First-principles data

amorphous indium zinc oxide with an atomic In:Zn ratio of 1:5, Zn atom (neighbours O at 1.89, 1.96 and 2.00 Å; H at 1.71 Å; nearest metal Zn at 2.77 Å; 1.71 Å from the defect) at an O vacancy holding one H (charge +1; as H on metal; the missing O was bonded to 1 In and 3 Zn; nearest metals Zn at 1.9 Å, Zn at 2.0 Å, In at 2.4 Å, Zn at 2.8 Å and Zn at 3.1 Å) by r²SCAN (remark: such values missed their lab check; a learned potential made the glass) => ⁶⁷Zn C_Q -14.5 MHz, EFG asymmetry parameter η 0.67
amorphous oxide with a metal composition of In:Ga:Zn = 4:2:3, Zn atom (bonded to 5 O at 2.01 to 2.22 Å), defect-free, quenched sample 1 by HSE06 on r²SCAN geometries (remark: such values missed their lab check; a learned potential made the glass) => ⁶⁷Zn C_Q -11.6 MHz
amorphous In-Ga-Zn oxide (In:Ga:Zn = 2:1:2), Zn atom (bonded to 4 O; 3.75 Å from the defect) at an O vacancy (charge +2; the missing O was bonded to 2 Ga and 1 Zn; nearest metals Zn at 2.1 Å, Ga at 2.3 Å, Ga at 2.8 Å, Zn at 3.1 Å and In at 3.1 Å) by r²SCAN (remark: such values missed their lab check; a learned potential made the glass) => ⁶⁷Zn C_Q -20.6 MHz, EFG asymmetry parameter η 0.78
reduced-density amorphous InGaZnO4 (ρ = 5.53 g cm⁻³), Zn atom (bonded to 4 O; 3.16 Å from the defect) at an O vacancy (charge +2; the missing O was bonded to 1 Ga and 2 Zn; nearest metals Zn at 2.3 Å, Ga at 2.3 Å, Ga at 3.0 Å, Zn at 3.2 Å and Ga at 3.8 Å) by LAK on r²SCAN geometries (remark: such values missed their lab check; a learned potential made the glass; includes a lasting rearrangement of the glass) => ⁶⁷Zn C_Q 34.6 MHz